Simulation summary

formula	space group	method	minimum over directions of the lattice thermal conductivity (LTC) at 300 K using r²SCAN with a dispersion correction [W m⁻¹ K⁻¹]	off-diagonal fraction κ_OD/κ_L at 300 K (BTE, r2SCAN) [%]	mode-averaged phonon linewidth normalized by frequency at 300 K in r2SCAN with van der Waals corrections [%]	r2SCAN+rVV10 anisotropy ratio (max/min) of the lattice thermal conductivity at 300 K	phonon MFP at 50% of cumulative κ_L at 300 K from the Boltzmann transport equation with r2SCAN [nm]	isotopically pure average lattice thermal conductivity at 300 K (r2SCAN, BTE) [W m⁻¹ K⁻¹]
BaCdSbF	P4/nmm	r²SCAN+rVV10	1.77	4	2.8	1.6	31.4	2.51